With r²SCAN+rVV10, we obtain for a surface Ir atom (bonded to H and 9 Ir; level with the adsorbate-free surface's top heavy atom; one of 4 alike) beside reacted SiH3(NEt2) (split into C4H10NSi (on Ir) and 3 × H (on Ir)) on bare (111)-oriented iridium surface (coverage = 0.98/nm2) (remark: other products may be lower) a d_Ir-H of 1.92 Å, a lower end of the Ir–Ir bond-length range of 2.64 Å and a longest Ir-Ir bond distance of 2.78 Å.